DFT results

PBE predicts that Al5NbC6 (No. 12) has a heat of formation of 0.3 eV atom⁻¹.
LDA gives α2-Ti3Ga (remark: doubtful: it includes the strain energy of another functional's geometry) a heat of formation of -0.4 eV atom⁻¹.
PBE+D3(BJ) predicts that a sheet of ZrMoS4 (Pmmn) (1 layer) has a heat of formation of -1.0 eV atom⁻¹.
r2SCAN predicts that TaNb2AsP2 (Cm) (remark: doubtful: it includes the strain energy of another functional's geometry) has a heat of formation of -1.0 eV atom⁻¹.
PBE gives FePdSn2Pb2 (No. 5) (remark: doubtful: it includes the strain energy of another functional's geometry) a heat of formation of 0.0 eV atom⁻¹.
PET-MAD-S 1.6 (machine-learned potential) predicts that InPN2 (P3m1) (remark: doubtful: it includes the strain energy of another functional's geometry) has a heat of formation of 0.3 eV atom⁻¹.
SevenNet-l3i5 (machine-learned potential) gives ordered InSb0.5As0.5 (No. 115) a heat of formation of -0.2 eV atom⁻¹.
MACE-MPA-0 (machine-learned potential) predicts that a two-dimensional (2D) nanosheet of ZrSnSe4 (No. 10) (1L) (remark: doubtful: it includes the strain energy of another functional's geometry) has a heat of formation of -0.8 eV atom⁻¹.
LDA gives WMoSi4 (P4/mmm) a heat of formation of -0.5 eV atom⁻¹.
PBE+D3(BJ) gives B4N2AsP (No. 1) (remark: doubtful: it relaxed to a cell whose proportions differ from the given one's by over 8%) a heat of formation of -0.2 eV atom⁻¹.
PBEsol gives Mg3SbAs (Cmme) a heat of formation of -0.3 eV atom⁻¹.
LDA gives MgCdZnHgTe4 (Aem2) (remark: doubtful: it includes the strain energy of another functional's geometry) a heat of formation of -0.4 eV atom⁻¹.